Computed values

## trigonal PtPdMnO6 [P-31c, no. 163], spins alternating (0001) planes
r2SCAN+rVV10 results
mean atomic volume: 11.0 Å³/atom